At the DFT-r2SCAN level, Si on the B site (site 3 of 3) in AlB6N7 (C2, #5) (substitution level 1/24) shows a lattice parameter a of 8.324 angstrom, a unit-cell edge length b of 3.766 angstrom, a length of lattice vector c of 5.946 angstrom, an average bond length at the dopant site (4 nearest neighbors) of 1.717 angstrom and an atomic volume change ΔΩ/Ω_0 of 1.862 %.

According to DFT-r2SCAN, Ge substituting for Pt (next to 3 Pt and 3 Te) in Pt2Te3 (C2/m) (1 in 12) has a lattice parameter a of 6.984 angstrom, a unit-cell edge length b of 4.031 angstrom, a length of lattice vector c of 17.93 angstrom, an average bond length at the dopant site (6 nearest neighbors) of 2.728 angstrom and an atomic volume change ΔΩ/Ω_0 of 0.670 %.

At the DFT-HSE06 level, AcLi2RbSb2 (C2/m, #12) shows a lattice parameter a of 8.353 angstrom, a unit-cell edge length b of 4.826 angstrom, a length of lattice vector c of 9.539 angstrom, a ρ_calc of 4.922 g cm⁻³, an average nearest-neighbor distance of 3.061 angstrom and an average bond length from Sb to its 3 closest atoms of 2.797 angstrom.

At the DFT-r2SCAN level, tavorite-type HFeSO5 (remark: not the ground state) shows a lattice parameter a of 7.445 angstrom, a unit-cell edge length b of 7.169 angstrom and a length of lattice vector c of 7.385 angstrom.

According to DFT-PBEsol, a thin film exposing the (001) face of Pt4YGe (with a thickness of about 14 Å, orientation given in the ordered crystal's own axes) has a lattice parameter a of 3.972 angstrom, a unit-cell edge length b of 7.500 angstrom, an average nearest-neighbor distance of 2.580 angstrom and a distance between the outermost atomic planes of 11.56 angstrom.

According to DFT-r2SCAN, Cd4STe3 (R3m, #160) has a lattice parameter a of 4.518 angstrom and a length of lattice vector c of 44.30 angstrom.

According to DFT-r2SCAN, Bi substituting for As in BaRh2GaAs (I4mm) (1 in 5) has a lattice parameter a of 4.249 angstrom, a length of lattice vector c of 12.08 angstrom, an average bond length at the dopant site (4 nearest neighbors) of 2.659 angstrom and an atomic volume change ΔΩ/Ω_0 of 2.092 %.

According to DFT-HSE06, P substituting for O (next to 1 Ti and 3 Zn) in Zn2TiO4 (P4322) (1 in 16) has a lattice parameter a of 6.133 angstrom, a length of lattice vector c of 8.452 angstrom, an average bond length at the dopant site (4 nearest neighbors) of 2.341 angstrom and an atomic volume change ΔΩ/Ω_0 of 4.910 %.